Computed values

formula	space group	system	functional	remark	surface energy [J/m2]
orthorhombic As₂B₂GaSb(100) surface	No. 44	film 3.5 angstroms in thickness	mBEEF	doubtful: it includes the strain energy of another functional's geometry	0.55
monoclinic AlIn₂P₃(010) surface	No. 8	film 6.1 angstroms in thickness	PBEsol+D3(BJ)	doubtful: it includes the strain energy of another functional's geometry	1.10
tetragonal AlCaGaZn₂(100) surface	No. 119	film 6.1 angstroms in thickness	r2SCAN+SOC	doubtful: it includes the strain energy of another functional's geometry	1.09
TaPd5Al4	P4/mmm	(101) surface, 8.7 Å film	r2SCAN	-	1.90
imiterite (Ag₂HgS₂)	-	(100)-oriented surface, film 11.6 angstroms in thickness	r2SCAN	-	0.48
tetragonal Cr₄FeNb₅(101) surface	No. 123	film 12.0 angstroms in thickness	r2SCAN	-	2.47
tetragonal As₄Hg₂SiSn(100) surface	No. 82	film 12.0 angstroms in thickness	r2SCAN	-	0.54
orthorhombic Ir₂MgRhY₃Zn₂(010) surface	No. 38	film 6.2 angstroms in thickness	r2SCAN+SOC	doubtful: it includes the strain energy of another functional's geometry	1.59
orthorhombic CrHf₂N₃(001) surface	No. 71	film 18.4 angstroms in thickness	HSEsol	doubtful: it includes the strain energy of another functional's geometry	3.11
trigonal Mg₂PbS₃(112̄0) surface	No. 164	film 3.8 angstroms in thickness	r2SCAN	-	0.36
hexagonal CScSnZr(112̄0) surface	No. 187	film 5.0 angstroms in thickness	r2SCAN+D3(BJ)-ATM	-	2.03
orthorhombic La₂Pd₂Pt(001) surface	No. 71	film 8.0 angstroms in thickness	rev-vdW-DF2	doubtful: it includes the strain energy of another functional's geometry	1.52
monoclinic NbO₅Ta(010) surface	No. 11	film 5.7 angstroms in thickness	SevenNet-l3i5 (machine-learned potential)	-	0.65
tetragonal AgCu₅Pt₄(101) surface	No. 123	film 10.8 angstroms in thickness	HISS	doubtful: it includes the strain energy of another functional's geometry	1.67
TaPd	P4/nmm	(100) surface, 4.9 Å film	EAM (force field)	-	1.97
tetragonal MoTaW₂(110) surface	No. 99	film 4.5 angstroms in thickness	HSE06	doubtful: it includes the strain energy of another functional's geometry	3.41
hexagonal BiC₂InNb₄(112̄0) surface	No. 187	film 8.1 angstroms in thickness	BEEF-vdW	doubtful: it includes the strain energy of another functional's geometry	1.83
rhombohedral F₆RaSn(112̄0) surface	No. 148	film 11.3 angstroms in thickness	PET-MAD-S 1.6+D3(BJ) (machine-learned potential)	-	0.45
monoclinic Ba₂O₂RuSe₂(010) surface	No. 12	film 10.0 angstroms in thickness	SevenNet-0 (machine-learned potential)	-	0.41
KICl2	P63/mmc	(11-20) surface, 10.0 Å film	PBEsol	-	0.09
B2 PtSc(110) surface	No. 221	film 9.2 angstroms in thickness	r2SCAN+SOC	doubtful: it includes the strain energy of another functional's geometry	1.21
rhombohedral Ir₃Ta(0001) surface	No. 166	film 17.8 angstroms in thickness	MS1	doubtful: it includes the strain energy of another functional's geometry	2.98
tetragonal silver aluminium diselenide (AgAlSe₂)	No. 84	(101)-oriented surface, film 4.3 angstroms in thickness	r2SCAN	-	0.39
CaCuBi	P4/nmm	(001) surface, 13.8 Å film	r2SCAN	-	0.38